Simulation summary

DFT-r2SCAN predicts that MnGa2Al6 (space group P-62m) (+1% uniaxial strain along [0001]) has a density of states within about 0.2 eV of the Fermi level of 0.318 states/eV per atom, an energy relative to the unstrained cell of 0.556 meV/atom and a uniaxial stress, positive in tension of 1.167 GPa.

DFT-PBEsol predicts that TiRh5Ni2 (space group I4/mmm) (same cell size and shape as MnRh5Ni2) has a density of states within about 0.2 eV of the Fermi level of 1.265 states/eV per atom.

DFT-PBEsol gives BaNiO3-type BaTiSe3 (-1% strain applied along the [0001] axis) a volume of 24.5 Å³/atom.

DFT-HSE06 predicts that Dy2CuGa (space group P4/mmm) (-1.5% strain applied along the [001] axis) (remark: not the ground state) has a volume of 22.0 Å³/atom.

DFT-r2SCAN predicts that Zr5W4 (space group I4/mmm) has a volume of 19.5 Å³/atom.

HSE06@PBE predicts that ZnAl2GeN4 (space group Pm) (on the lattice of ZnAl2SnN4) has a theoretical band gap of 2.47 eV.

rSCAN gives NbRu (space group Pm-3m) (same cell size and shape as VRu) a density of states within about 0.2 eV of the Fermi level of 1.145 states/eV per atom and a mean Fermi velocity of 4.275 10⁵ m/s.

DFT (LDA) gives LaMnAl6 (space group P4/mmm) (on the lattice of SrMnAl6) a net magnetic moment of 0.27 μB/atom.